DFT results

Within r2SCAN, TbCl2F (C2/c, #15) is found to have a shear modulus of 25.6 GPa, a Young's modulus of 67.7 GPa, a Poisson ratio of 0.32, a density of 4.99 g/cm³, a hydrostatic bulk modulus of 59.8 GPa and a universal anisotropy index of 2.5.
In2YLa9 (P4/mmm, #123) was studied in r2SCAN, where its shear modulus equals 19.1 GPa, its Young's modulus equals 47.7 GPa, its Poisson ratio equals 0.25, its density equals 6.34 g/cm³, its hydrostatic bulk modulus equals 31.8 GPa and its universal anisotropy index equals 0.44.